Simulation summary

r²SCAN+rVV10 gives orthorhombic TaNbSi4 [Amm2] a density of 7.19 g/cm³, an energy above competing phases of 178 meV/atom, a cohesive energy of 6.08 eV/atom and a states at Fermi level of 0.37 per eV per atom.

r²SCAN predicts that orthorhombic BaSr2Sc6Zr6Sb6S3 [Immm] has a surface energy of the lowest termination of the easiest face of 0.44 J/m² and a work function of the lowest termination of the easiest face of 1.20 eV.

PBEsol predicts that orthorhombic Ta3W8N18 [Amm2] has a shear modulus of 185 GPa and a Young's modulus of 454 GPa.

r²SCAN predicts that trigonal ScZr2TlB5 [P-3m1] has a density of 7.19 g/cm³, an energy above competing phases of 45 meV/atom, a cohesive energy of 6.24 eV/atom and a states at Fermi level of 0.29 per eV per atom.